| crystal | symmetry | case | theory | result |
|---|---|---|---|---|
| rhombohedral Be3Hg2SSe4 | R3m | - | HISS | electron effective mass 0.19 mₑ |
| Ga4AsSb3 | Pmm2 | - | TPSS | E_form -0.16 eV/atom |
| tetragonal Co2PtNi | I4/mmm | -3% biaxial strain parallel to (100) | LDA (VWN) | electronic DOS in a window of about ±0.2 eV centered on the Fermi energy 1.245 states/eV per atom; ⟨vF⟩ 2.743 10⁵ m/s; DOS spin polarization near EF -70.21 %; maximum local spin moment 1.739 μB |
| B2 ZnMn | Pm-3m | in the unit cell of TaMn | r2SCAN meta-GGA | mean nearest-neighbour distance 2.637 Å; mean distance d_avg of the 8 nearest atoms from the Zn site 2.637 Å |
| Y2ZnAl | Immm | - | DFT-LDA | calculated band-gap energy 0.00 eV |
| tetragonal RhPd5 | P4/mmm | - | r2SCAN+D3(BJ)-ATM | electronic DOS in a window of about ±0.2 eV centered on the Fermi energy 1.918 states/eV per atom |
| monoclinic Mg2Sn3PbAs4 | Pm | - | DFT (PBEsol) | volume 24.2 A^3/atom |
| monoclinic WTlOBr4 | C2/m | - | r2SCAN+rVV10 | volume 25.9 A^3/atom |